DFT results

According to DFT-PBE, Heusler LuCu2In has a density of states within about 0.2 eV of the Fermi level of 0.352 states/eV per atom and a mean Fermi velocity of 7.006 10⁵ m/s.
At the DFT-PBE level, a neutral arsenic monovacancy in rhombohedral Li2Zn2PAs in No. 160 (+1.2% biaxial strain in the (0001) plane (cubic {111}), 24-atom supercell) shows a mean outward shift of the defect site's first shell of neighbours of -0.127 Å and a largest shift of a host atom of 0.409 Å.
According to DFT-r2SCAN, SnGe in Imm2 has a density of states within about 0.4 eV of the Fermi level of 0.086 states/eV per atom.
According to MACE-MPA-0 (machine-learned potential), orthorhombic HfTiO4 in No. 18 has a volume of 11.5 Å³/atom.
According to DFT-PBEsol, tetragonal AgAuRe2O8 in No. 82 (remark: doubtful) has a hole mass (harmonic mean over directions) of 2.058 m_e.
According to DFT-PBE, an antimony-on-sulfur substitution (next to 4 Zn) in trigonal MgZnSSe in No. 156 (1 out of 12) (remark: doubtful: the moment doesn't fit the electron count, so bands are partly filled on this k-mesh) has a net spin moment of the cell of 0.559 μB and a largest spin moment on one atom of 0.102 μB.
According to SevenNet-l3i5 (machine-learned potential), a neutral S vacancy (site 2 of 2) in Pb5S4Se in C2/m (30-atom cell, from the pure elements) has a formation energy of 1.68 eV.
According to DFT-PBEsol, a film, in (001) orientation, of SnO2 (approx. thickness 8 Å, Se instead of the outermost O) has an ionization energy of 5.94 eV.
According to DFT-PBEsol, monoclinic NiCu in No. 12 has a density of states within about 0.2 eV of the Fermi level of 1.050 states/eV per atom, a mean Fermi velocity of 2.426 10⁵ m/s and a largest spin moment on one atom of 0.207 μB.
According to DFT-PBE, a gallium-on-germanium substitution in orthorhombic Ti2SiGe in No. 47 (at a (100) biaxial strain of -1.2% (ordered structure's axes), site fraction 1/8) has a density of states within about 0.4 eV of the Fermi level of 0.662 states/eV per atom.
According to DFT-PBE, a (0 0 1)-oriented monoclinic IrCoGe2 surface in No. 4 (9.6 Å thick film) (remark: doubtful: it includes the strain energy of another functional's geometry) has a surface energy of 1.04 J/m2.
According to SevenNet-l3i5+D3(BJ) (machine-learned potential), monoclinic Zn2HfSnO6 in No. 8 has a volume of 12.5 Å³/atom.